At the LDA level, half-Heusler ZrCoBi (ε_[110] = +1%, uniaxial) shows a strain energy of 0.990 meV/atom and a uniaxial stress (+ tensile, − compressive) of 1.673 GPa. At the PET-OMAD-S (machine-learned potential) level, CdHgSTe in Cm, no. 8 (sheared by +3.6% between the [010] and [001] axes) shows a strain energy of 1.734 meV/atom and a shear stress of 0.528 GPa. At the PET-OMAD-S (machine-learned potential) level, InGa3N4 in Amm2, no. 38 (-1% isotropic strain within the (001) plane) shows a strain energy of 1.694 meV/atom and an average of the two in-plane principal stresses (tension taken as positive) of -2.209 GPa. At the PBEsol level, cubic Ca2Si (ε_[001] = +3%, uniaxial) shows a strain energy of 6.582 meV/atom and a uniaxial stress (+ tensile, − compressive) of 2.373 GPa. According to PBEsol, pyrochlore Lu2Ti2O7 in Fd-3m, no. 227 (ε_[001] = +1%, uniaxial) has a strain energy of 1.050 meV/atom and a uniaxial stress (+ tensile, − compressive) of 3.000 GPa. At the PBEsol level, Li5HF4 in R-3m, no. 166 (+1% isotropic strain within the (0001) plane) shows a strain energy of 0.780 meV/atom and an average of the two in-plane principal stresses (tension taken as positive) of 1.523 GPa. At the PET-OMat-S (machine-learned potential) level, LaNi3Cu2 in P6/mmm, no. 191 (+1.2% isotropic strain within the (0001) plane) shows a strain energy of 2.791 meV/atom and an average of the two in-plane principal stresses (tension taken as positive) of 2.475 GPa. At the rigid-ion Morse (force field) level, delafossite CuAlO2 in R-3m (-1% biaxial strain in the (11-20) plane) shows a strain energy of 3.474 meV/atom and an average of the two in-plane principal stresses (tension taken as positive) of -5.790 GPa. According to r2SCAN, cubic spinel Ge3N4 (ε_[001] = -2%, uniaxial) has a strain energy of 3.838 meV/atom and a uniaxial stress (+ tensile, − compressive) of -6.187 GPa. At the r²SCAN+rVV10 level, Sn3O4 in P2_1/c, no. 14 (ε_[001] = +1%, uniaxial) shows a strain energy of 0.415 meV/atom and a uniaxial stress (+ tensile, − compressive) of 0.881 GPa. At the r2SCAN level, LiSc2TaO6 in R3, no. 146 (+0.75% isotropic strain within the (0001) plane) shows a strain energy of 1.310 meV/atom and an average of the two in-plane principal stresses (tension taken as positive) of 2.404 GPa. At the vdW-DF2 level, LiI in P-3m1, no. 164 (+1% strain along the [1-100] axis, no transverse cell relaxation) shows a strain energy of 0.182 meV/atom and a uniaxial stress (+ tensile, − compressive) of 0.214 GPa. At the PBEsol level, cubic perovskite CsYbCl3 (+2.4% strain along the [110] axis, no transverse cell relaxation) shows a strain energy of 2.468 meV/atom. At the SevenNet-0 (machine-learned potential) level, NiWO4 in P2/c, no. 13 (+1% isotropic strain within the (001) plane) (remark: not the ground state) shows a strain energy of 1.450 meV/atom and an average of the two in-plane principal stresses (tension taken as positive) of 2.053 GPa. At the PET-OMat-S (machine-learned potential) level, MnFeZn4 in P4/mmm, no. 123 (ε_[100] = -0.8%, uniaxial) shows a strain energy of 0.218 meV/atom and a uniaxial stress (+ tensile, − compressive) of -0.707 GPa. At the PBEsol level, GaAl4P5 in I-4 (+1.6% biaxial strain in the (001) plane) shows a strain energy of 3.989 meV/atom and an average of the two in-plane principal stresses (tension taken as positive) of 1.955 GPa. At the non-SCC DFTB (tight binding) level, orthorhombic tridymite (SiO2) in C222_1, no. 20 (ε_[100] = +0.8%, uniaxial) shows a strain energy of 0.122 meV/atom and a uniaxial stress (+ tensile, − compressive) of 0.351 GPa. At the PBEsol level, Mg3HgS4 in Cmmm, no. 65 (sheared by +5.4% between the [100] and [010] axes) shows a strain energy of 6.984 meV/atom and a shear stress of 2.262 GPa. According to PBEsol, tetragonal SrHfO3 (+1.5% biaxial (110) strain at constant perpendicular cell length) has a strain energy of 7.868 meV/atom and an average of the two in-plane principal stresses (tension taken as positive) of 5.995 GPa. According to LDA, ZrSe2 in R-3m, no. 166 (+1.5% biaxial (0001) strain at constant perpendicular cell length) has a strain energy of 4.640 meV/atom and an average of the two in-plane principal stresses (tension taken as positive) of 2.019 GPa. According to WC, CaAl2Te4 in P4/nbm (-1% biaxial strain in the (001) plane) has a strain energy of 1.359 meV/atom and an average of the two in-plane principal stresses (tension taken as positive) of -0.644 GPa. At the PET-MAD-S 1.6 (machine-learned potential) level, Hf2InN in P6_3/mmc, no. 194 (+3% isotropic strain within the (11-20) plane) shows a strain energy of 22.33 meV/atom and an average of the two in-plane principal stresses (tension taken as positive) of 6.739 GPa. According to r2SCAN, InNbO4 in P2/c, no. 13 (sheared by +4.5% between the [100] and [010] axes) has a strain energy of 4.608 meV/atom and a shear stress of 2.733 GPa. According to Stillinger-Weber (force field), wurtzite ZnTe (-1.2% isotropic strain within the (0001) plane) has a strain energy of 2.158 meV/atom and an average of the two in-plane principal stresses (tension taken as positive) of -1.042 GPa. At the optB88-vdW level, ilmenite LiNbO3 (+2% isotropic strain within the (11-20) plane) shows a strain energy of 4.012 meV/atom and an average of the two in-plane principal stresses (tension taken as positive) of 2.741 GPa. According to r²SCAN+rVV10, InGa2Te2Se in Cm, no. 8 (+3% isotropic strain within the (001) plane) has a strain energy of 8.569 meV/atom and an average of the two in-plane principal stresses (tension taken as positive) of 1.386 GPa. According to mBEEF, Cd2SnSiP4 in I-4, no. 82 (-2.4% isotropic strain within the (110) plane) has a strain energy of 12.67 meV/atom and an average of the two in-plane principal stresses (tension taken as positive) of -3.462 GPa. According to r²SCAN+D3(BJ)-ATM, BaScLiSSe2 in Cmcm, no. 63 (-1% isotropic strain within the (100) plane) has a strain energy of 1.655 meV/atom and an average of the two in-plane principal stresses (tension taken as positive) of -1.160 GPa. According to PET-OMat-S (machine-learned potential), TaPt8 in I4/mmm, no. 139 (ε_[100] = -0.8%, uniaxial) has a strain energy of 0.734 meV/atom and a uniaxial stress (+ tensile, − compressive) of -1.913 GPa. According to SevenNet-l3i5+D3(BJ) (machine-learned potential), YScIn2N4 in P4mm, no. 99 (+1% isotropic strain within the (001) plane) has a strain energy of 2.423 meV/atom and an average of the two in-plane principal stresses (tension taken as positive) of 2.937 GPa. At the vdW-DF2 level, In2Ga2PSb3 in P3m1, no. 156 (ε_[0001] = +1.6%, uniaxial) shows a strain energy of 1.787 meV/atom and a uniaxial stress (+ tensile, − compressive) of 1.070 GPa. According to PBEsol, 6H-SiC in P63mc (+2.4% biaxial strain in the (0001) plane) has a strain energy of 20.90 meV/atom and an average of the two in-plane principal stresses (tension taken as positive) of 12.93 GPa.